DFT results

| crystal | space group | case | theory | calculated band gap [eV] |
|---|---|---|---|---|
| Ag4Au3 | C2/m, no. 12 | (100) surface plane, 12.3 Å film | DFT-HSE06 | 0.00 |
| Ag2SrTe2 | P-3m1, no. 164 | (10-11) surface plane, 7.1 Å film | N12 | 1.29 |
| SnPbMgS3 | P3m1, no. 156 | - | DFT-r2SCAN | 0.31 |
| GaPtTi | P63/mmc, no. 194 | (11-20) surface plane, 8.7 Å film | DFT-HSE06 | 0.00 |